crystal; symmetry; system; method; remark; formation energy [eV per atom]
CaTiF6; Fm-3m; -; LDA; doubtful: it includes the strain energy of another functional's geometry; -3.8
Ag5 Mg1 Sr1; I-4m2; -; PBEsol; -; -0.2
Ba3 Ge2 In1 Zn1; C2/c; -; r²SCAN+SOC; doubtful: it includes the strain energy of another functional's geometry; -0.6
In2 Nb1 O8 V1; I-4; -; HSE06; -; -2.2
WMoS2Te2; Pm; sheet, 1 layer; r²SCAN+rVV10; -; -0.5
Ge5 Se3 Sn1 Te3; Cm; -; SCAN; doubtful: it includes the strain energy of another functional's geometry; -0.1
Fe2Rh3Cu; P-3m1; -; HSE06; doubtful: it includes the strain energy of another functional's geometry; -0.4
Ga1 Ni1 Zr4; P4/mcc; -; HSE06; -; -0.4
Ag2 Au5; C2/c; -; PET-MAD-S 1.6 (machine-learned potential); -; 0.0
Nb1 Pd1 Ti2; P4/mmm; -; optB86b-vdW; doubtful: it includes the strain energy of another functional's geometry; -0.3
HgMgTe2; R3m; -; WC; doubtful: it includes the strain energy of another functional's geometry; -0.5
Au1 Mg2 Y1; Cmcm; -; r2SCAN; -; -0.6
In2 S4 Te1; C2/m; -; rev-vdW-DF2; -; -0.4
As3 B4 In4 P2 Sb3; Fmm2; -; PBEsol; -; 0.2
B1 O2 Se1 Y1; Cmc2_1; -; r2SCAN; -; -2.7
ordered Zr0.75Ti0.25Se2; R-3m; two-dimensional crystal, 1 layer; r2SCAN; doubtful: it includes the strain energy of another functional's geometry; -1.5
Cr1 I1 Se1; P2_1/m; two-dimensional crystal, 1 layer; rVV10; -; -0.5
Li2 Nb1 O3; C2/m; -; BEEF-vdW; doubtful: it includes the strain energy of another functional's geometry; -2.4
Ni3 V1; P6_3/mmc; -; MACE-MPA-0 (machine-learned potential); -; -0.2
As1 Ca1 La1 Se1; R3m; -; BEEF-vdW; doubtful: it includes the strain energy of another functional's geometry; -1.8
Ga5As3Se3; Pmm2; -; PBEsol; -; -0.4
Pb3 S2 Te3 Zn2; Cm; -; BEEF-vdW; doubtful: it includes the strain energy of another functional's geometry; -0.4
Ga2 In1 P3; C2; -; PBEsol; -; -0.3
Ba1 Ca1 O1 Sb2 Sr2; I4mm; -; rSCAN; -; -1.8